Computed values

When an O vacancy near the interface of orthorhombic HfO2(100) on amorphous SiO2 (1.8 Å into the orthorhombic HfO2 from interface 1, total charge 0, reaction: the O vacancy + H2 → 2 H on its cations) is calculated with HSE06 (remark: one path at one site in one model; an end point may not be fully relaxed; more than one step, with one saddle converged; not checked against measurements), the forward activation energy is 0.48 eV.
When the conversion of HOCl and SiH4 to HCl and SiH3(OH) in an aqueous medium (undissociated molecules at 1 mol/L in pure water, no explicit solvent) is calculated with ωB97M-V/C-PCM//B3LYP-D4 (remark: checked against only a few measurements), the ΔG of reaction (25 °C) is -328.1 kJ/mol.
When Ru migration by the interstitial mechanism in zinc-blende AlAs (F-43m) (path: the lowest for long-range travel, charge 0) is calculated with r²SCAN (remark: not checked against measurements), the migration barrier at a hydrostatic volumetric strain of -1.5% is 1.533 eV, the migration barrier at a hydrostatic volumetric strain of +1.5% is 1.413 eV, the Em at -2% biaxial (001) in-plane strain, most favourable orientation is 1.508 eV, the Em at +2% biaxial (001) in-plane strain, most favourable orientation is 1.334 eV, the minimum hopping barrier among orientations at ε = -1% under uniaxial stress σ ∥ [110] is 1.474 eV and the minimum hopping barrier among orientations at ε = +1% under uniaxial stress σ ∥ [110] is 1.440 eV.
We ran r2SCAN-D4/SMD//B3LYP-D4 on the aqueous oxidation of the Si-Si bond of SiH2-Si on an edge of a ten-atom cage cut from silicon and capped with H, as on a (100) face (a cluster model of silicon) by H2O2 with F⁻ (3 further explicit waters, etchant at 1 mol/L, its parts already together, multistep oxidation) (remark: this method missed its lab check) and found that its overall free-energy barrier ΔG‡ (25 °C, largest climb from the reactants or any earlier minimum) is 63.1 kJ/mol and its log10(k_Eyring/s⁻¹) per bond at 25 °C with 1 mol/L pre-associated etchant is 1.7.
When C on N's site next to a vacancy of B in BN (F-43m) (charge -1, spin 1/2, about Cs symmetry, nucleus: N with 4 B at 1.55 to 1.59 Å, 2.48 Å from the atom with the most spin, mean of 2 alike) is calculated with HSE06, the ¹⁴N isotropic hyperfine coupling constant is 4.82 MHz, the nitrogen-14 anisotropic hyperfine parameter (A∥ − a)/2 is 1.69 MHz, the ¹⁴N nuclear quadrupole coupling constant is 0.04 MHz, the net spin within the atom's Voronoi cell is 0.026 electrons, the Ns↑ − Ns↓ in the atom's PAW sphere is 0.002 electrons and the p-orbital spin population in the atom's PAW sphere is 0.020 electrons.
When W at a Sc site of the [1-10] Σ3 (112) symmetric tilt grain boundary in ordered L1_2 Al3Sc (one solute atom per 1.64 nm²) is calculated with PBEsol (remark: not checked against measurements), the solute segregation energy to the energetically preferred site from a substitutional site in bulk Al3Sc (negative if bound) is -1.17 eV.
We ran LC-ωPBE-D3(BJ)/SMD//B3LYP-D4 on neutral aqueous hydrolysis of Ge(OGeH3)2(OH)–OGeH3 (a cluster mimicking GeO2) at the Ge–O bond (3 further explicit waters, in pure water, associative path) (remark: this method missed its lab check) and found that its overall free-energy barrier ΔG‡ (25 °C, largest climb from the reactants or any earlier minimum) is 68.7 kJ/mol and its log10(k_Eyring/s⁻¹) per bond at 25 °C in pure water is 0.8.
When an O atom (bonded to 2 Ga and 1 Zn at 1.83 to 2.07 Å) in amorphous Ga-Zn mixed oxide with a molar Ga-to-Zn ratio of 5:1 (defect-free, quenched sample 3) is calculated with LAK on r2SCAN geometries (remark: such values missed their lab check; a learned potential made the glass), the nuclear quadrupole coupling constant C_Q of ¹⁷O is 4.42 MHz.
We ran r2SCAN+rVV10 on rev-vdW-DF2 geometries on an ordered monolayer of the alkyne C8H6 (R-C≡CH → RCC* + ½ H2, R = phenyl) on pristine Cu(100) (5.26 molecules per nm², 2 per cell) (remark: not checked against measurements) and found that its SAM formation energy per molecule vs the unfunctionalized surface and gas-phase precursor (negative if exothermic) is -1.60 eV and its φ (uncoated substrate) is 4.67 eV.
We ran HSE06 ΔSCF on r2SCAN geometries on an O atom (neighbours Zn at 2.12 Å (which has 5 O), In at 2.13 Å (5 O), In at 2.14 Å (5 O), In at 2.21 Å (5 O); 2.67 Å from the defect) at interstitial H (charge -1; as H on metal; nearest metals In at 1.9 Å, In at 1.9 Å, In at 3.2 Å, In at 3.2 Å and In at 3.5 Å) in amorphous In-Zn mixed oxide with a molar In-to-Zn ratio of 5:1 (remark: not checked against measurements; a learned potential made the glass; usually not the lowest form at this charge; includes a lasting rearrangement of the glass; without the cell's charged background, about 0.2 eV higher per unit of positive charge) and found that its XPS chemical shift ΔEb of the O 1s level relative to its mean in the defect-free film is -0.04 eV.
We ran PBEsol on HSE06 geometries on In_Si-Cr_i in Si (charge 0, spin 5/2, about C3v symmetry, nucleus: Cr with 9 Si at 2.50 to 2.81 Å and 1 In at 2.64 Å, part of the defect and with the most spin) (remark: not checked against measurements) and found that its CQ(⁵³Cr) is 1.39 MHz.
When Mg_Si-P_Si in 4H-SiC (4H polytype, charge 0, spin 1/2, on the quasi-cubic site of Si and the quasi-cubic site of Si, about C1 symmetry, nucleus: Si with 4 C at 1.87 to 1.89 Å, 1.87 Å from the atom with the most spin) is calculated with r2SCAN on HSE06 geometries, the net spin within the atom's Voronoi cell is 0.004 electrons.
We ran PBEsol on C at the Σ5 (210)[001] symmetric tilt grain boundary in bcc W (1.11 solute atoms per nm²) (remark: the same calculation in r2SCAN missed its lab check) and found that its segregation energy at the most stable site, relative to the most stable site in bulk W (negative = bound) is -2.76 eV.
When a freestanding (010)-oriented HfO2 thin film 6 cation layers thick, cut from the ferroelectric orthorhombic Pca2_1 phase (polar axis c, 2×1 cell, bare, doped with 2 Y for Hf and 1 O vacancy per 53 Å² cell, dopants in the outermost cation layer at the face with the higher vacuum level before doping) is calculated with PBEsol on r2SCAN+rVV10 geometries (remark: the same calculation in r2SCAN+rVV10 missed its lab check; includes the doped film's leaving its phase with the dopants in the middle), the Y segregation energy relative to the slab centre (negative if favourable) is 0.313 eV per Y.
We ran HSE06 ΔSCF on r2SCAN+rVV10 geometries on a Zn atom (bonded to 2 C) of intact adsorbed ZnEt2 on surface-fluorinated (-111)-oriented monoclinic HfO2 (fluorine areal density 18.3 nm⁻²) (coverage 0.76 per nm²) (remark: not checked against measurements; the surface is metastable, as it has a lower form; a bond of the surface opens) and found that its Zn 2p3/2 XPS shift relative to Zn bonded to 2 C in diethylzinc vapor is -0.30 eV.
When a Zn atom (bonded to 3 O; to 4 O without the defect; 1.72 Å from the defect) (the lower in coupling of 2 such) at an O vacancy (charge 0; the missing O was bonded to 1 Ga and 3 Zn; nearest metals Ga at 1.4 Å, Zn at 1.7 Å, Zn at 1.7 Å, Zn at 2.3 Å and Zn at 3.3 Å) in a-In–Ga–Zn–O with cation ratio In:Ga:Zn = 1:1:2 is calculated with LAK on r2SCAN geometries (remark: such values missed their lab check; a learned potential made the glass), the C_Q(⁶⁷Zn) is 9.7 MHz.